A neutral Ir vacancy defect (VIr) (next to 12 Ir) in Ir-Zn compound Ir7Zn (Fm-3m, #225) (32-atom cell, Zn-rich growth conditions) was studied in PET-MAD-S 1.6 (machine-learned potential), where its formation enthalpy equals 2.8 eV.